First-principles data

Ruddlesden-Popper Sr4Ti3O10 with 2 Al for Ti and 1 O vacancy in 2 formula units, lowest arrangement found, stress-free, space group Amm2, the ideal Ruddlesden-Popper cell's axes a ≤ b, single domain at 0 K and fixed strain; LDA (remark: the same calculation in r2SCAN+rVV10 missed its lab check; its symmetry isn't settled); b-axis large-signal dielectric constant κ for a ±1 MV/cm field swing 44.7; P(1 MV/cm) − P(0) along b 3.87 μC cm⁻²; energy storage density at 1 MV/cm along b 1.92 J/cm³
rutile TiO2 with 2 Ga for Ti and 1 W for Ti in 8 formula units, lowest arrangement found, stress-free, space group C2, the ideal rutile cell's axes a ≤ b, single domain at 0 K and fixed strain; PBEsol (remark: the same calculation in r2SCAN+rVV10 missed its lab check; functionals disagree on whether it's polar; the cell is polar, so this may be a frozen ferroelectric's response; undoped rutile TiO2 comes out much too soft); b-axis large-signal dielectric constant κ for a ±1 MV/cm field swing 152; polarisation response to a 1 MV/cm field along b, in the less polarisable sense 12.50 μC cm⁻²; energy-storage density W at E = 1 MV/cm (E ∥ b, stiffer polarity) 4.60 J/cm³; b-axis polarisation at 1 MV/cm relative to zero field (softer sense) 14.16 μC cm⁻²; stored energy density at 1 MV/cm along the b axis for the softer field polarity 6.40 J/cm³
perovskite BaZrO3, (001) film at 0% biaxial strain, space group I4/mcm, pseudocubic axes a ≤ b, single domain at 0 K and fixed strain; r²SCAN+rVV10 with PBEsol's Born charges and ε∞ (remark: not checked against measurements; its symmetry isn't settled); out-of-plane dielectric constant between fields of ±1 MV/cm 48.2; electric-field-induced polarisation normal to the film plane at 1 MV/cm 4.18 μC cm⁻²; dielectric energy storage density under a field of 1 MV/cm perpendicular to the film 2.07 J/cm³
perovskite SrTiO3 with 1 Hf for Ti in 4 formula units, (001) film at -3% biaxial strain, space group P4, pseudocubic axes a ≤ b, single domain at 0 K and fixed strain; PBEsol (remark: the same calculation in r2SCAN+rVV10 missed its lab check; for one orientation of the dopants; the cell is polar, so this may be a frozen ferroelectric's response; omits the quantum motion that keeps real SrTiO3 non-polar); out-of-plane dielectric constant between fields of ±1 MV/cm 41.1; out-of-plane polarization change ΔP$_⊥$ under a field of 1 MV/cm applied in the stiffer sense 3.41 μC cm⁻²; stored energy density U (E = 1 MV/cm, out of plane, stiffer polarity) 1.68 J/cm³
rocksalt-structured MgO, (111) film clamped to the lattice of NbN, space group R-3m, pseudocubic axes a ≤ b ≤ c, single domain at 0 K and fixed strain; r²SCAN+rVV10 with PBEsol's Born charges and ε∞ (remark: not checked against measurements; r2SCAN+rVV10 misses the rise in permittivity seen in real (Be,Mg)O films); out-of-plane dielectric constant between fields of ±1 MV/cm 12.5; electric-field-induced polarisation normal to the film plane at 1 MV/cm 1.02 μC cm⁻²; dielectric energy storage density under a field of 1 MV/cm perpendicular to the film 0.52 J/cm³
oxygen-deficient Ga-doped rutile TiO$_2$ (2 Ti-site Ga and 1 O vacancy in 8 f.u.), fully strained single-domain (101) epilayer on MoO$_2$, lowest-energy configuration sampled, SG P1, axes as in ideal rutile, at 0 K and constant strain; LDA (remark: the same calculation in r2SCAN+rVV10 missed its lab check; for one orientation of the dopants; undoped rutile TiO2 comes out much too soft); out-of-plane dielectric constant between fields of ±1 MV/cm 52.6; out-of-plane polarization change ΔP$_⊥$ under a field of 1 MV/cm applied in the stiffer sense 4.56 μC cm⁻²; stored energy density U (E = 1 MV/cm, out of plane, stiffer polarity) 2.30 J/cm³
Sr$_2$HfO$_4$ member of the Ruddlesden-Popper homologous series, (001) film at -2% biaxial strain, space group Pbca, the ideal Ruddlesden-Popper cell's axes a ≤ b, single domain at 0 K and fixed strain; r²SCAN+rVV10 with PBEsol's Born charges and ε∞ (remark: not checked against measurements); out-of-plane dielectric constant between fields of ±1 MV/cm 13.8; electric-field-induced polarisation normal to the film plane at 1 MV/cm 1.13 μC cm⁻²; dielectric energy storage density under a field of 1 MV/cm perpendicular to the film 0.56 J/cm³
perovskite SrTiO$_3$ with 1 Mg_Ti and 1 W_Ti substitutions in 4 formula units, lowest arrangement found, stress-free, space group P-1, pseudocubic axes a ≤ b ≤ c, single domain at 0 K and fixed strain; r²SCAN+rVV10 with PBEsol's Born charges and ε∞ (remark: this method missed its lab check; its symmetry isn't settled; omits the quantum motion that keeps real SrTiO3 non-polar); effective dielectric constant along the a axis over a ±1 MV/cm field range 105; induced polarization along the a axis at E = 1 MV/cm 9.18 μC cm⁻²; energy storage density at 1 MV/cm along the a axis 3.72 J/cm³